| Crystal | Space group | Theory | Result |
|---|---|---|---|
| C14H22 | No. 14 | r2SCAN+rVV10 | nearest neighbours (C–H) 1.08 Å; nearest neighbours (C–C) 1.39 Å |
| PuTe2O6 | No. 14 | r2SCAN+U | nearest neighbours (Te–O) 1.87 Å; nearest neighbours (Pu–O) 2.23 Å |
| Cd3SrCl8 | No. 166 | r2SCAN+rVV10 | nearest neighbours (Cd–Cl) 2.63 Å; nearest neighbours (Sr–Cl) 2.85 Å |
| CuLaF5 | No. 15 | r2SCAN+U | nearest neighbours (Cu–F) 1.87 Å; nearest neighbours (La–F) 2.32 Å |
| MgIrTaO6 | P42nm | r2SCAN meta-GGA | nearest neighbours (Ir–O) 1.92 Å; nearest neighbours (Ta–O) 1.98 Å; nearest neighbours (Mg–O) 2.03 Å |
| GaTi6C3 | No. 11 | r2SCAN meta-GGA | nearest neighbours (Ti–C) 2.06 Å; nearest neighbours (Ti–Ga) 2.68 Å |
| Mn3Ca4SbO12 | No. 2 | r2SCAN+U | nearest neighbours (Mn–O) 1.93 Å; nearest neighbours (Sb–O) 1.97 Å; nearest neighbours (Ca–O) 2.31 Å |
| RbLiBaCl4 | P21/m | r2SCAN+rVV10 | nearest neighbours (Li–Cl) 2.30 Å; nearest neighbours (Ba–Cl) 3.10 Å; nearest neighbours (Rb–Cl) 3.21 Å |
| Cu4Pd3Hf2 | No. 12 | r2SCAN meta-GGA | nearest neighbours (Hf–Pd) 2.66 Å; nearest neighbours (Cu–Cu) 2.67 Å |
| Gd2GePo | R-3m | r2SCAN+rVV10 | nearest neighbours (Gd–Ge) 2.93 Å; nearest neighbours (Gd–Po) 3.24 Å |
| ZrHgTlF7 | No. 63 | r2SCAN meta-GGA | nearest neighbours (Zr–F) 2.01 Å; nearest neighbours (Hg–F) 2.28 Å; nearest neighbours (Tl–F) 2.98 Å |
| TlGaSnSe3 | Cmcm | r2SCAN+rVV10 | nearest neighbours (Ga–Se) 2.38 Å; nearest neighbours (Sn–Se) 2.97 Å; nearest neighbours (Tl–Se) 3.32 Å |
| KSrMoCl6 | P-31c | r2SCAN+U+rVV10 | nearest neighbours (Mo–Cl) 2.48 Å; nearest neighbours (Sr–Cl) 2.89 Å; nearest neighbours (K–Cl) 3.08 Å |
| Ti6Mn5Co | Immm | r2SCAN meta-GGA | nearest neighbours (Ti–Mn) 2.57 Å; nearest neighbours (Ti–Co) 2.59 Å |
| Mg6LaBa | No. 38 | r2SCAN meta-GGA | nearest neighbours (Mg–Mg) 3.10 Å; nearest neighbours (La–Mg) 3.43 Å; nearest neighbours (Ba–Mg) 3.54 Å |
| In2Se3 | No. 12 | r2SCAN+rVV10 | nearest neighbours (In–Se) 2.69 Å |
| SrAgCs2F6 | No. 139 | r2SCAN meta-GGA | nearest neighbours (Ag–F) 2.07 Å; nearest neighbours (Sr–F) 2.37 Å; nearest neighbours (Cs–F) 3.23 Å |
| Fe6ScGe6 | No. 191 | r2SCAN meta-GGA | nearest neighbours (Fe–Ge) 2.49 Å; nearest neighbours (Ge–Ge) 2.57 Å; nearest neighbours (Sc–Ge) 2.77 Å |
| MoSAt | No. 216 | r2SCAN+rVV10 | nearest neighbours (Mo–S) 2.36 Å; nearest neighbours (Mo–At) 3.04 Å |
| Bi4Ti2Hf3 | No. 12 | r2SCAN meta-GGA | nearest neighbours (Ti–Ti) 2.78 Å; nearest neighbours (Ti–Bi) 2.88 Å; nearest neighbours (Hf–Bi) 2.97 Å |
| NpSr2O4 | No. 55 | r2SCAN meta-GGA | nearest neighbours (Np–O) 2.19 Å; nearest neighbours (Sr–O) 2.49 Å |
| PdSrGe2 | No. 63 | r2SCAN meta-GGA | nearest neighbours (Pd–Ge) 2.51 Å; nearest neighbours (Sr–Ge) 3.33 Å |
| Al4V2Zr | No. 139 | r2SCAN meta-GGA | nearest neighbours (V–V) 2.59 Å; nearest neighbours (Al–Al) 2.60 Å; nearest neighbours (Zr–Al) 2.82 Å |
| Al2SnOCl6 | P21/c | r2SCAN+rVV10 | nearest neighbours (Al–O) 1.76 Å; nearest neighbours (Al–Cl) 2.11 Å; nearest neighbours (Sn–Cl) 2.62 Å |